## Mg3Hg5S8 in R3m, no. 160
PBEsol results
calculated band-gap energy: 0.28 eV

## BeSiSb2 in Amm2, no. 38
r²SCAN results
calculated band-gap energy: 0.00 eV